## an extra F atom in amorphous W2N, in one cell, at the highest saddle of the easiest endless path, with nearby atoms W 2.07, N 2.24, N 2.27, N 2.35, W 2.49 Å away, without zero-point energy
RPBE on rescaled r2SCAN geometries results
remark: not checked against measurements; a cell of the glass isn't fully settled; the settled glass's own saddles weren't calculated, which makes the barrier unsure; a most stable site has a host atom moved to another place, and a lower one may have been missed; for H in metallic glasses such barriers are mostly above the measured ones; a learned potential made the glass
diffusivity activation energy (E_a): 3.13 eV